| compound | symmetry | system | functional | remark | highest Γ-point phonon frequency [1/cm] |
|---|---|---|---|---|---|
| monoclinic ordered Mg0.5Hg0.5Te | C2/c, #15 | - | MACE-MPA-0+D3(BJ) (machine-learned potential) | without LO-TO splitting | 238 |
| CrRu3Co2 | Amm2 | - | SevenNet-l3i5 (machine-learned potential) | without LO-TO splitting | 277 |
| monoclinic ordered Ge0.75Si0.25 | P21/m, #11 | biaxial ε_∥ = +1%, (001) plane | Tersoff (force field) | without LO-TO splitting | 482 |
| tetragonal PtPd2Cu9 | P4/mmm, #123 | - | EAM (force field) | without LO-TO splitting | 260 |
| Ba2ScBiO6 | R-3 | - | MACE-MPA-0 (machine-learned potential) | without LO-TO splitting | 677 |
| trigonal Nb2Ti4Cu3 | P-3m1, #164 | - | SevenNet-l3i5 (machine-learned potential) | without LO-TO splitting | 219 |
| Cu2ZnTiS4 | Pmn21 | - | PET-OMat-S+D3(BJ) (machine-learned potential) | without LO-TO splitting | 433 |
| cubic ZnCoAl4O8 | F-43m, #216 | - | DFT-PBEsol | without LO-TO splitting | 752 |